Computed values

Task: estimate the PBEsol result for a neutral As vacancy (site 2 of 4) in AgCu3As4S4 (Pm, #6) (24-atom cell).
Answer: N(E) within ~0.4 eV of EF 0.234 states/eV per atom

Q: What does PBE give for Ga incorporated on the Si sublattice (site 6 of 9) in GeSi9 (Cm, #8) (1 in 27)?
A: The lattice parameter a is 12.91 Å, the unit cell dimension b is 3.885 Å, the cell parameter along the c axis is 9.524 Å, the average distance from the impurity site to the 4 nearest atoms is 2.408 Å and the volume change per atom is 0.532 %.

Q: What does PBEsol give for In incorporated on the Si sublattice in MoSiC2 (R3m, #160) (1 in 7)?
A: The lattice parameter a is 3.146 Å, the cell parameter along the c axis is 16.55 Å, the average distance from the impurity site to the 4 nearest atoms is 2.200 Å and the volume change per atom is 2.963 %.

Task: estimate the PBE result for Ba3CaZn2N4 (Amm2, #38).
Answer: density 4.936 g/cm³, average distance from each atom to its closest neighbor 2.120 Å, lattice parameter a 5.763 Å, unit cell dimension b 5.806 Å, cell parameter along the c axis 12.85 Å and average distance d_avg from Ca to the 5 nearest atoms 2.791 Å

Q: What does HSE06 give for Al2BP3 (I-4m2)?
A: The theoretical largest Eg near the Fermi energy is 1.572 eV and the theoretical energy of the lowest unoccupied state relative to the highest occupied state is 1.572 eV.

Task: estimate the r2SCAN result for IrCoCuAl3 (P4mm).
Answer: lattice parameter a 2.922 Å and cell parameter along the c axis 8.855 Å

Task: estimate the PBEsol result for cobalt ditelluride(010) (Pnnm, #58) (12.4 Å film).
Answer: surface formation energy 0.5 J/m²

Q: What does MACE-MPA-0 (machine-learned potential) give for PtPd2Hg(010) (C2/m, #12) (7.3 Å film)?
A: The surface formation energy is 1.3 J/m².